Compound & Symmetry & Functional & Electronic permittivity by r2SCAN & experiment \\
\hline
As4 Cd1 Mg1 Sn2 & I-4 & r2SCAN & 11.69 & - \\
Al7 P5 Se3 & P3m1 & r2SCAN & 6.85 & - \\
I4 Mg1 Sn1 & Imma & r2SCAN & 4.74 & - \\
Cu1 Ga2 N4 Ta1 & Pmn21 & r2SCAN & 7.05 & - \\
perovskite LaLuO3 & - & r2SCAN & 4.36 & - \\
Rb2TlPt3Ir3B7N7Te12 & P3 & r2SCAN & 11.54 & - \\
K2 Sb1 Sc1 Se4 & R-3m & r2SCAN & 7.55 & - \\
Bi2 I2 O4 Th1 & I4/mmm & r2SCAN & 6.45 & - \\
Au2 Ba1 O4 & I41/a & r2SCAN & 5.84 & - \\
Cu1 In1 Te2 & P212121 & r2SCAN & 11.96 & Cu1 In1 Te2 (I-42d): electronic permittivity 9.3 \\
F21 H16 In2 K1 Mg1 N4 Zn6 & C2 & r2SCAN & 2.69 & - \\
Br6 Pb1 Pt1 & C2/c & r2SCAN & 5.64 & - \\